Computed values

Sr2Mg6In3 (space group P-62m) by DFT-r2SCAN → average Bader volume of Sr 22.9 Å^3, average Bader volume of Mg 15.4 Å^3, average Bader volume of In 58.6 Å^3
Ti4AgSi4 (space group C2/m) by DFT-r2SCAN → average Bader volume of Ti 10.9 Å^3, average Bader volume of Ag 18.4 Å^3, average Bader volume of Si 18.8 Å^3
Ba3InZr2O9 (space group P-3m1) by DFT-r2SCAN → average Bader volume of Ba 22.9 Å^3, average Bader volume of In 11.0 Å^3, average Bader volume of Zr 9.8 Å^3, average Bader volume of O 14.1 Å^3
MnRhTe4 (space group P2/m) by r2SCAN+rVV10 → average Bader volume of Mn 12.6 Å^3, average Bader volume of Rh 17.6 Å^3, average Bader volume of Te 30.2 Å^3
In2RhS4 (space group Imma) by DFT-r2SCAN → average Bader volume of In 18.7 Å^3, average Bader volume of Rh 14.8 Å^3, average Bader volume of S 24.2 Å^3
CsCd4As3 (space group R-3m) by r2SCAN+rVV10 → average Bader volume of Cs 38.0 Å^3, average Bader volume of Cd 22.7 Å^3, average Bader volume of As 30.9 Å^3
K2RuOs3O12 (space group C2) by DFT-r2SCAN → average Bader volume of K 23.3 Å^3, average Bader volume of Ru 10.1 Å^3, average Bader volume of Os 10.0 Å^3, average Bader volume of O 14.0 Å^3
BiHfNbO6 (space group P42nm) by DFT-r2SCAN → average Bader volume of Bi 17.2 Å^3, average Bader volume of Hf 10.3 Å^3, average Bader volume of Nb 9.2 Å^3, average Bader volume of O 14.1 Å^3
LaMn6Al6 (space group Imm2) by DFT-r2SCAN → average Bader volume of La 21.2 Å^3, average Bader volume of Mn 16.5 Å^3, average Bader volume of Al 15.3 Å^3
LiCaSn (space group P-6m2) by DFT-r2SCAN → average Bader volume of Li 4.1 Å^3, average Bader volume of Ca 16.0 Å^3, average Bader volume of Sn 54.9 Å^3
Ca2ScRh5Ge2 (space group P4/mbm) by DFT-r2SCAN → average Bader volume of Ca 12.4 Å^3, average Bader volume of Sc 10.8 Å^3, average Bader volume of Rh 21.8 Å^3, average Bader volume of Ge 13.6 Å^3
Ba3Ga2Sn4 (space group C2/m) by DFT-r2SCAN → average Bader volume of Ba 30.0 Å^3, average Bader volume of Ga 23.8 Å^3, average Bader volume of Sn 38.4 Å^3
Sc4O3N (space group Pm-3m) by DFT-r2SCAN → average Bader volume of Sc 9.3 Å^3, average Bader volume of O 12.2 Å^3, average Bader volume of N 14.4 Å^3
CaRh3P2 (space group C2/m) by DFT-r2SCAN → average Bader volume of Ca 12.1 Å^3, average Bader volume of Rh 16.5 Å^3, average Bader volume of P 15.4 Å^3
ZrRh3Ge2 (space group P63/mmc) by DFT-r2SCAN → average Bader volume of Zr 13.1 Å^3, average Bader volume of Rh 16.9 Å^3, average Bader volume of Ge 14.0 Å^3
Sr2Co(OH)6 (space group P21/c) by r2SCAN+U → average Bader volume of Sr 16.2 Å^3, average Bader volume of Co 9.5 Å^3, average Bader volume of O 14.7 Å^3, average Bader volume of H 2.1 Å^3
Rb6I2Cl3 (space group C2/m) by r2SCAN+rVV10 → average Bader volume of Rb 33.3 Å^3, average Bader volume of I 63.7 Å^3, average Bader volume of Cl 42.5 Å^3
MnSeO3 (space group P21/c) by r2SCAN+U → average Bader volume of Mn 10.7 Å^3, average Bader volume of Se 16.6 Å^3, average Bader volume of O 15.0 Å^3
C26H48Cl2P2Pd (space group P1) by r2SCAN+rVV10 → average Bader volume of Pd 20.4 Å^3, average Bader volume of C 8.5 Å^3, average Bader volume of P 9.5 Å^3, average Bader volume of H 6.7 Å^3, average Bader volume of Cl 32.1 Å^3
La2Si3 (space group P-1) by DFT-r2SCAN → average Bader volume of La 23.2 Å^3, average Bader volume of Si 24.8 Å^3
BaPd3Si (space group Imma) by DFT-r2SCAN → average Bader volume of Ba 25.4 Å^3, average Bader volume of Pd 21.6 Å^3, average Bader volume of Si 14.5 Å^3
CsCl-type YbPd by DFT-r2SCAN → average Bader volume of Yb 15.9 Å^3, average Bader volume of Pd 25.8 Å^3
ordered Mg2.5Zn0.5Al (space group Cmcm) by DFT-r2SCAN → average Bader volume of Mg 13.0 Å^3, average Bader volume of Zn 27.9 Å^3, average Bader volume of Al 32.9 Å^3
La2ZnO2 (space group I4/mmm) by DFT-r2SCAN → average Bader volume of La 22.0 Å^3, average Bader volume of Zn 36.6 Å^3, average Bader volume of O 14.5 Å^3
Zr5Al (space group P-62m) by DFT-r2SCAN → average Bader volume of Zr 21.9 Å^3, average Bader volume of Al 23.3 Å^3
Zr5Ga2Sb2 (space group Cmce) by DFT-r2SCAN → average Bader volume of Zr 16.7 Å^3, average Bader volume of Ga 23.0 Å^3, average Bader volume of Sb 32.6 Å^3
Ta5Fe4Ru (space group P4/mmm) by DFT-r2SCAN → average Bader volume of Ta 14.5 Å^3, average Bader volume of Fe 14.0 Å^3, average Bader volume of Ru 18.1 Å^3
Nb2W3Mo4 (space group P-3m1) by DFT-r2SCAN → average Bader volume of Nb 13.9 Å^3, average Bader volume of W 17.7 Å^3, average Bader volume of Mo 16.2 Å^3
Cs3HgCd2F9 (space group P-3m1) by DFT-r2SCAN → average Bader volume of Cs 32.2 Å^3, average Bader volume of Hg 17.5 Å^3, average Bader volume of Cd 13.9 Å^3, average Bader volume of F 14.8 Å^3
MgZr5 (space group Cm) by DFT-r2SCAN → average Bader volume of Mg 7.9 Å^3, average Bader volume of Zr 26.1 Å^3
K2Th2S5 (space group Cmce) by r2SCAN+rVV10 → average Bader volume of K 21.3 Å^3, average Bader volume of Th 20.1 Å^3, average Bader volume of S 30.3 Å^3
LaV2Fe9 (space group R-3m) by DFT-r2SCAN → average Bader volume of La 19.1 Å^3, average Bader volume of V 12.9 Å^3, average Bader volume of Fe 13.9 Å^3